PBEsol on HSE06 geometries predicts that an O–O defect pair (O_i–O_i) in monoclinic HfO2 (P2_1/c, monoclinic) (charge +1, spin 1/2, about C1 symmetry, nucleus: Hf with 8 O at 2.08 to 2.26 Å, 2.21 Å from the atom with the most spin) (remark: the isotropic part lacks core polarization) has an A_iso(¹⁷⁷Hf) of -10.8 MHz and a ¹⁷⁷Hf anisotropic hyperfine parameter b (A∥ = a + 2b) of -0.33 MHz. PBEsol on HSE06 geometries predicts that Ti incorporated on the Hf sublattice (Ti_Hf) in ordered Hf0.5Zr0.5O2 (Pc, monoclinic) (polar orthorhombic phase, Hf and Zr in alternate (001) planes, charge -1, spin 1/2, about C1 symmetry, nucleus: Hf with 7 O at 2.04 to 2.30 Å, 3.75 Å from the atom with the most spin) (remark: hardly checked against measurements for such a metal; the isotropic part lacks core polarization) has an A_iso(¹⁷⁷Hf) of 1.43 MHz and a ¹⁷⁷Hf anisotropic hyperfine parameter b (A∥ = a + 2b) of 0.25 MHz.